Simulation summary

CaCoNiSi2 [I-4m2]
functional: optPBE-vdW
density of states within about 0.2 eV of the Fermi level: 0.768 states/eV per atom

lanthanum scandium indium oxide La₂ScInO₆ [C2/m]
functional: PBEsol0
theoretical band gap: 6.41 eV

Cs2KAsF6 [Fm-3m]
functional: PBEsol+D3(BJ)
Poisson's ratio (Hill average): 0.305
longitudinal speed of sound in a polycrystal: 3.966 km/s
transverse speed of sound in a polycrystal: 2.101 km/s
elastic Debye temperature: 262.8 K

Hf3SnC4 [Pm]
functional: r²SCAN
formation energy: 0.18 eV per atom